{"formula": "Si-Si bond cleavage in Si(OH)3-SiH3 (a cluster model of silicon) by F⁻ in aqueous solution", "case": "no further explicit waters, etchant at 1 mol/L, associative path", "xc": "ωB97M-V/SMD//B3LYP-D4", "remark": "this method missed its lab check; with so few waters the separated reactants lie too high, so the etchant seems too reactive", "G(reactant complex) − G(separated reactants) at 25 °C [kJ/mol]": -40.9, "G_rel of the 1st TS (forming Si–F bond, 25 °C, zero at separated reactants) [kJ/mol]": -23.4, "Gibbs free energy of the first intermediate (adduct) relative to the separated reactants at 25 °C [kJ/mol]": -51.0, "Gibbs energy change from the separated reactants to transition state 2 (Si–Si bond scission) at 25 °C [kJ/mol]": -42.2, "G(INT2) − G(separated reactants) at 25 °C (bond broken, new group on the center) [kJ/mol]": -54.7, "free energy of the H-transfer transition state TS3 relative to the isolated reactants at 25 °C [kJ/mol]": -53.4}